Computed values

* Ba3Au4Cu2 in C2/m: DFT-PBEsol minimum optical phonon frequency ω_min at the Γ point (imaginary modes negative) 39.51 1/cm
* ZrNiSi in P63mc: SevenNet-l3i5 (machine-learned potential) (remark: doubtful: it relaxed to a cell whose proportions differ from the given one's by over 8%) minimum optical phonon frequency ω_min at the Γ point (imaginary modes negative) 45.00 1/cm
* Na2CdSTe in P3m1: DFT-PBEsol minimum optical phonon frequency ω_min at the Γ point (imaginary modes negative) 76.10 1/cm
* Sc3As2S in Immm, orthorhombic: DFT-PBEsol minimum optical phonon frequency ω_min at the Γ point (imaginary modes negative) 111.0 1/cm
* InPtRh2 in I4/mmm, tetragonal: DFT-PBEsol minimum optical phonon frequency ω_min at the Γ point (imaginary modes negative) 121.7 1/cm
* PdCo5 in P4/mmm, tetragonal: MEAM (force field) minimum optical phonon frequency ω_min at the Γ point (imaginary modes negative) 97.37 1/cm
* MoVSi in P-62m, hexagonal: DFT-PBEsol minimum optical phonon frequency ω_min at the Γ point (imaginary modes negative) 102.0 1/cm
* Co2PtNi2 in C2/m: PET-OMat-S (machine-learned potential) minimum optical phonon frequency ω_min at the Γ point (imaginary modes negative) 150.9 1/cm